Computed values

[LDA] Hf3PtSe8 (space group P-3m1), -4.5% biaxial strain in the (0001) plane, other dimensions held: DOS within ~0.4 eV of EF = 0.180 states/eV per atom
[PBEsol] TaWO5 (space group C2/c), at the lattice parameters of VWO5: DOS within ~0.4 eV of EF = 0.395 states/eV per atom
[TPSS] Ti4CoNi3Si4 (space group Pm): DOS within ~0.4 eV of EF = 0.660 states/eV per atom
[HSE06] ZrNbC (space group P-3m1): DOS within ~0.4 eV of EF = 0.413 states/eV per atom